Computed values

Formula & Symmetry & System & Functional & Remark & Result & experimental value \\
\hline
Sc2SSe2 & Immm & As substituting for Se, 6.25% As & r2SCAN+rVV10 & doubtful: the cells may be in different spin or electronic states, so their differences needn't come from the stated change & calculated gap between the highest occupied and lowest unoccupied levels 0.000 eV & - \\
orthorhombic BeCsBr3 & Cmc2_1 & - & DFT (r2SCAN) & - & cell parameter a 7.538 angstrom; b 14.22 angstrom; cell length c 6.285 angstrom & - \\
V11Ru & Immm & (001) surface, 12.5 Å film & PET-MAD-S 1.6 (machine-learned potential) & - & E_surf 2.92 J/m2 & - \\
Zn4S3Se & Cm & neutral Se vacancy (site 1 of 2), 32-atom cell, from the pure elements & hybrid DFT (HSE06) & - & ΔE_f 3.63 eV & - \\
tetragonal Mn3Si4 & I4/mmm & - & HSEsol & - & calculated energy gap 0.00 eV & - \\
Ca2Pd3NiAs4 & P-4m2 & neutral Ni interstitial, 30-atom cell, from the pure elements & DFT (r2SCAN) & - & ΔE_f 0.97 eV & - \\
monoclinic InNa5S4(0 0 1) surface & P2_1/m & 15.6 Å thick & r2SCAN+D3(BJ) & - & E_vac − E_CBM 1.52 eV & - \\
Mo2Co2Ni3Si8 & R3m & Ge substituting for Si (site 6 of 8), 1 in 24 & hybrid DFT (HSE06) & - & density of states within about 0.4 eV of the Fermi energy 0.309 states/eV per atom & - \\
rhombohedral Ga2PtBa(11-20) surface & R-3m & 4.3 Å thick & HISS+SOC & - & calculated energy gap 0.00 eV & - \\
Ga4AlAs4Sb & R3m & neutral Al-on-Ga antisite (site 4 of 4), 30-atom cell, from the pure elements & DFT (LDA) & doubtful: it includes the strain energy of another functional's geometry & ΔE_f -0.33 eV & - \\
tetragonal Co2WTi3 & P4/mmm & - & DFT (PBEsol) & - & formation energy per atom -0.27 eV per atom & - \\
tetragonal ordered W0.75Mo0.25GeSi & P4mm & neutral Mo vacancy, 48-atom host supercell, chemical potentials taken from the elemental phases & DFT (r2SCAN) & - & ΔE_f 3.69 eV & - \\
monoclinic Ga3Ag2Y2 & C2/m & - & DFT (LDA) & - & density of states within about 0.4 eV of the Fermi energy 0.486 states/eV per atom & - \\
monoclinic ordered GeSb2S0.5Te3.5 & Cm & neutral S antisite on the Ge site (6-fold site), 42-atom host supercell, chemical potentials taken from the elemental phases & PET-MAD-S 1.6 (machine-learned potential) & doubtful: it includes the strain energy of another functional's geometry & ΔE_f 0.94 eV & - \\
Ca2Ta2O7 & C2/m & (110) surface, 16.3 Å film & optB86b-vdW & doubtful: it includes the strain energy of another functional's geometry & E_surf 0.93 J/m2 & - \\
tetragonal Cu5Rh(1 1 0) surface & P4/mmm & 11.0 Å thick & hybrid DFT (HSE06) & - & calculated energy gap 0.00 eV & - \\
monoclinic Al3P2As & P2_1 & C-on-P substitution (site 2 of 2), 1 out of 16 & hybrid DFT (HSE06) & - & calculated largest spacing between adjacent energy levels near the Fermi level 2.354 eV; calculated gap between the highest occupied and lowest unoccupied levels 0.000 eV & - \\
trigonal ordered Cs1.5Rb0.5K0.5Na0.5As & P3m1 & - & PET-OMat-S (machine-learned potential) & - & formation energy per atom -0.30 eV per atom & - \\
Pd8InGa2 & Immm & Zn substituting for Pd (next to 2 Ga, 2 In and 7 Pd), 1 in 24 & MACE-MPA-0 (machine-learned potential) & - & ΔE_sub -0.35 eV & - \\
orthorhombic Pd3PtMg2(1 0 0) surface & Cmmm & 8.0 Å thick & optB88-vdW & - & electron work function 4.54 eV & - \\
monoclinic manganese disulfide & Pm & - & rVV10 & - & density of states within about 0.4 eV of the Fermi energy 0.290 states/eV per atom; maximum atom-resolved spin moment 2.442 Bohr magnetons & MnS2 (Pa-3): ordered moment 5 μB (for Mn, 4.2 K) \\
monoclinic Al5Cu3Ir2 & C2/m & - & r2SCAN+SOC & doubtful: it includes the strain energy of another functional's geometry & formation energy per atom -0.51 eV per atom & - \\
rhombohedral AlZnPdBa & R3m & neutral Pd antisite on the Al site, 32 atoms/cell & DFT (PBEsol) & - & density of states within about 0.4 eV of the Fermi energy 0.676 states/eV per atom & - \\
monoclinic Zr6N5(1 1 0) surface & C2/m & 9.3 Å thick & DFT (PBEsol) & - & calculated energy gap 0.00 eV & - \\